## diamond cubic Si (space group Fd-3m), Sn on Si's site next to a vacancy of Si, charge +1, spin 1/2, about C2h symmetry
HSE06 hybrid DFT results
remark: sensitive to the k-mesh
net spin on all the Si atoms: 1.02 electrons
net spin on all the Sn atoms: -0.02 electrons